Within DFT-PBE, zinc-blende gallium antimonide (+1% uniaxial strain along [111]) is found to have an elastic strain energy of 0.653 meV atom⁻¹ and a longitudinal stress in uniaxial tension (+) or compression (−) of 0.837 GPa. orthorhombic Ge$_{5}$Si [Imm2, #44] (-3% uniaxial strain along [100], other dimensions held) was studied in Tersoff (force field), where its elastic strain energy equals 10.37 meV atom⁻¹ and its longitudinal stress in uniaxial tension (+) or compression (−) equals -5.057 GPa. rhombohedral ordered In$_{0.4}$Ga$_{0.6}$N [R3m, #160] (-2.4% biaxial strain in the (0001) plane) was studied in SevenNet-0+D3(BJ) (machine-learned potential), where its elastic strain energy equals 15.22 meV atom⁻¹ and its average in-plane stress (σ$_{xx}$ + σ$_{yy}$)/2 (tensile > 0) equals -7.967 GPa. Within DFT-PBEsol, LiCo2S2O2 [Cm] (+2.4% biaxial strain in the (001) plane) is found to have an elastic strain energy of 5.875 meV atom⁻¹ and an average in-plane stress (σ$_{xx}$ + σ$_{yy}$)/2 (tensile > 0) of 3.604 GPa. Within PET-OMat-S (machine-learned potential), hexagonal SrLi$_{4}$ [P6$_{3}$/mmc, #194] (+2.4% uniaxial strain along [0001]) is found to have an elastic strain energy of 0.825 meV atom⁻¹ and a longitudinal stress in uniaxial tension (+) or compression (−) of 0.409 GPa. Within DFT-PBEsol, monoclinic Sn$_{3}$GeSi$_{8}$ [Cm, #8] (-2% uniaxial strain along [010]) is found to have an elastic strain energy of 3.625 meV atom⁻¹ and a longitudinal stress in uniaxial tension (+) or compression (−) of -2.537 GPa. Within rigid-ion Morse (force field), trigonal Zn$_{5}$MgO$_{6}$ [P31m, #157] (-2.25% biaxial strain in the (0001) plane) is found to have an elastic strain energy of 7.207 meV atom⁻¹ and an average in-plane stress (σ$_{xx}$ + σ$_{yy}$)/2 (tensile > 0) of -4.545 GPa. Within DFT-PBEsol, monoclinic Ti$_{3}$NbO$_{8}$ [C2/m, #12] (+1.2% biaxial strain in the (001) plane) is found to have an elastic strain energy of 2.904 meV atom⁻¹ and an average in-plane stress (σ$_{xx}$ + σ$_{yy}$)/2 (tensile > 0) of 3.598 GPa. A sheet of InGaSSe (+3% biaxial strain in its plane) was studied in r2SCAN+D4, where its elastic strain energy equals 13.45 meV atom⁻¹ and its average in-plane stress σ$_{2D}$ (+ tensile, − compressive) equals 2.273 N/m. monoclinic ordered Ga$_{0.75}$Al$_{0.25}$Sb [Cm, #8] (-1.2% biaxial strain in the (001) plane) was studied in PBEsol+D3(BJ), where its elastic strain energy equals 2.584 meV atom⁻¹ and its average in-plane stress (σ$_{xx}$ + σ$_{yy}$)/2 (tensile > 0) equals -1.245 GPa. orthorhombic ordered W$_{0.25}$Mo$_{0.75}$S$_{2}$ [Pmm2, #25] (+1.8% shear strain between [100] and [010]) was studied in PBE+D3(BJ), where its elastic strain energy equals 0.361 meV atom⁻¹ and its shear stress σ$_{s}$ equals 0.370 GPa. trigonal InAl$_{5}$N$_{6}$ [P31m, #157] (+3% biaxial strain in the (0001) plane, other dimensions held) was studied in DFT-PBE, where its elastic strain energy equals 27.08 meV atom⁻¹ and its average in-plane stress (σ$_{xx}$ + σ$_{yy}$)/2 (tensile > 0) equals 11.89 GPa. trigonal ZnMg$_{2}$O$_{3}$ [P$\bar{3}$m1, #164] (-3.6% uniaxial strain along [0001]) was studied in DFT-r2SCAN, where its elastic strain energy equals 12.11 meV atom⁻¹ and its longitudinal stress in uniaxial tension (+) or compression (−) equals -11.27 GPa. AuSn8Sb [C222] (-2.4% biaxial strain in the (001) plane, other dimensions held) was studied in DFT-PBE, where its elastic strain energy equals 10.34 meV atom⁻¹ and its average in-plane stress (σ$_{xx}$ + σ$_{yy}$)/2 (tensile > 0) equals -2.594 GPa. Within CHGNet 0.3.0 (machine-learned potential), θ-tantalum mononitride (+1% biaxial strain in the (0001) plane, other dimensions held) is found to have an elastic strain energy of 3.690 meV atom⁻¹ and an average in-plane stress (σ$_{xx}$ + σ$_{yy}$)/2 (tensile > 0) of 5.224 GPa. Within GFN1-xTB (tight binding), trigonal ordered W$_{0.5}$Mo$_{0.5}$S$_{2}$ [P$\bar{3}$m1, #164] (-1% biaxial strain in the (0001) plane) is found to have an elastic strain energy of 2.349 meV atom⁻¹ and an average in-plane stress (σ$_{xx}$ + σ$_{yy}$)/2 (tensile > 0) of -2.219 GPa. A sheet of GaAlTe2 (+0.8% biaxial strain in its plane) was studied in MACE-MPA-0 (machine-learned potential), where its elastic strain energy equals 1.026 meV atom⁻¹ and its average in-plane stress σ$_{2D}$ (+ tensile, − compressive) equals 0.544 N/m. orthorhombic ordered W$_{0.6}$Mo$_{0.4}$Si$_{2}$ [Fmmm, #69] (+1.5% uniaxial strain along [100]) was studied in PET-MAD-S 1.6 (machine-learned potential), where its elastic strain energy equals 3.901 meV atom⁻¹ and its longitudinal stress in uniaxial tension (+) or compression (−) equals 6.278 GPa. Within PET-OMat-S (machine-learned potential), Ti2PdNiSi4 [Pm] (+2.25% shear strain between [010] and [001]) is found to have an elastic strain energy of 2.454 meV atom⁻¹ and a shear stress σ$_{s}$ of 2.409 GPa. Within DFT-PBE, cubic potassium fluorosilicate [Fm$\bar{3}$m, #225] (+1% biaxial strain in the (001) plane) is found to have an elastic strain energy of 0.385 meV atom⁻¹ and an average in-plane stress (σ$_{xx}$ + σ$_{yy}$)/2 (tensile > 0) of 0.319 GPa. monoclinic Ga$_{2}$BaAs$_{2}$ [P2$_{1}$/c, #14] (-3% biaxial strain in the (010) plane) was studied in DFT-PBEsol (remark: doubtful), where its elastic strain energy equals 13.99 meV atom⁻¹. orthorhombic Zn$_{2}$CdS$_{3}$ [Imm2, #44] (+1% biaxial strain in the (100) plane, other dimensions held) was studied in DFT-PBEsol, where its elastic strain energy equals 2.477 meV atom⁻¹ and its average in-plane stress (σ$_{xx}$ + σ$_{yy}$)/2 (tensile > 0) equals 1.673 GPa. Within DFT-PBE, AlInGa2Sb4 [Pm] (-1.6% biaxial strain in the (001) plane) is found to have an elastic strain energy of 4.792 meV atom⁻¹. Within DFT-PBEsol, 4H-gold [P6$_{3}$/mmc, #194] (+1.5% uniaxial strain along [0001], other dimensions held) (remark: doubtful) is found to have an elastic strain energy of 2.210 meV atom⁻¹.